- clean (111) surface of copper, reaction Hf(NMe2)4 → Hf(NMe2)3* + NMe2* (Hf(NMe2)4 = tetrakis(dimethylamido)hafnium) at a full inhibitor layer of butanethiol (bound by BuSH → C4H9S* + ½ H2; 6.1 per nm²), slab cell with a surface area of 1.48 nm²: rev-vdW-DF2//r2SCAN+rVV10 (remark: not checked against measurements; a surface atom is drawn up, over an unknown barrier; from a constrained structure, not a true saddle; its electronic state is in doubt) transition-state energy (relative to the separated reactants) 3.36 eV, activation barrier (from the adsorbed state) 3.81 eV
- Ge, oxygen on a lattice site (OGe), net magnetization 1 μB (q = -1), 0 μB (q = -2): DFT (r2SCAN) (remark: it has rearranged away from the named sites; such values missed their lab check) emission width at 0 K (hole capture at charge -2) 0.08 eV
- amorphous SiO2 with 4.1 Si-CH3 groups/nm², O atom (bonded to O and Si of the surface) of adsorbed atomic O, coverage 0.69 × 10¹⁴ cm⁻²: r2SCAN ΔSCF on r2SCAN+rVV10 geometries (remark: not checked against measurements; one small patch, and a learned potential made the glass; at best metastable, as a reacted form is lower; a bond of the surface opens) initial-state part of the O 1s shift (relative to O bonded to 2 H in gaseous H2O) 1.26 eV
- an isolated pair of neutral P and Sr atoms, lowest electronic state found: scalar-relativistic r2SCAN highest occupied orbital energy (1.8 Å apart) -3.33 eV, highest occupied orbital energy (2 Å apart) -3.89 eV, highest occupied orbital energy (2.2 Å apart) -3.55 eV, highest occupied orbital energy (2.4 Å apart) -3.67 eV
- the reaction W(CH3)* + O* → W(CH2)* + OH* on W(110): RPBE//rev-vdW-DF2 (remark: this method puts whole depositions too far uphill) reaction energy (each species adsorbed separately) 1.32 eV
- AlAs, chromium at an interstitial site (Cr_i), optimal growth conditions for doping, Cr at -0.02 eV on a chemical-potential scale where the pure element is 0: r2SCAN with HSE06 band edges (remark: a lower state may be missing; the defect may not keep this charge in a larger cell; an unsure finite-size correction; not checked against measurements) formation energy with Fermi level at valence band top (charge +3) 0.95 eV
- (0001) surface of graphite, one impact of a neutral 14 eV Ar atom, incidence angle 60° from the surface normal, impact parameters 1.62 and 0.99 Å to two top-layer C atoms, slab at 0 K, depth measured from the topmost host atom, positive inward: r2SCAN molecular dynamics (remark: one trajectory, not a mean) kinetic energy of the slab (at 1.3 fs) 0.00 eV, kinetic energy of the slab (at 9.2 fs) 0.00 eV, kinetic energy of the slab (at 17.1 fs) 0.01 eV, kinetic energy of the slab (at 25.1 fs) 0.03 eV, kinetic energy of the slab (at 33.3 fs) 0.20 eV, kinetic energy of the slab (at 42 fs) 0.81 eV
- gas-phase dissociative ionization e⁻ + MeCpH → MeCp + H⁺ + 2 e⁻, parent molecule: 1-methylcyclopentadiene: PBE0-D3(BJ)//ωB97X-D3(BJ) thermochemical threshold energy at 0 K 16.89 eV